Computed values

## Rh (space group #225), in compression along [111], other stresses relaxed
r2SCAN meta-GGA results
remark: run without spin, though a magnetic state lies lower at the highest stress; past the first instability in r2SCAN
interatomic distance of the Rh-Rh neighbours stretched most by the load at 17% strain in compression: 2.948 Å
interatomic distance of the Rh-Rh neighbours stretched most by the load at 18% strain in compression: 3.007 Å